U3O8 in Cmmm, +2.25% biaxial strain in the (010) plane, other dimensions held; MS1; net magnetization: 0.18 μB per atom
Au₅Cr₃ in Cmmm, at 2 GPa; DFT-r2SCAN (remark: not the ground state); net magnetization: 1.59 μB per atom
Co₆VGe in P4/mmm, -1% (001) biaxial strain; TASK (remark: doubtful); net magnetization: 0.84 μB per atom
HMnOCl in Cmc2₁; SOGGA11; net magnetization: 0.00 μB per atom
CrTe2F in R-3m; DFT-PBEsol; net magnetization: 0.67 μB per atom
rutile VO2 in P42/mnm; DFT (LDA); net magnetization: 0.32 μB per atom
Mn₃Ba₂Sb₂O₂ in I4/mmm; DFT-PBEsol; net magnetization: 0.91 μB per atom
ScCo₂O₆ in P3̄1m; optB86b-vdW+SOC; net magnetization: 0.33 μB per atom
VZrBaSrO₆ in F4̄3m; TPSS; net magnetization: 0.10 μB per atom
BaCaMnO4 in I4mm, +1.5% uniaxial strain along [001], other dimensions held; DFT-PBEsol; net magnetization: 0.00 μB per atom
NiCoPt₄ in P4/nmm, [110], [001] shear strain component = +3%; DFT-r2SCAN; net magnetization: 0.73 μB per atom
Fe₂MnScC in P4/mmm; DFT-HSE06; net magnetization: 1.51 μB per atom